Computed values

calcite-type GaBO3 [R-3c, No. 167]
functional: HSE06 hybrid DFT
calculated bandgap: 6.2 eV

Ca2Ge3O8 [C2/m]
functional: r2SCAN meta-GGA
calculated bandgap: 3.8 eV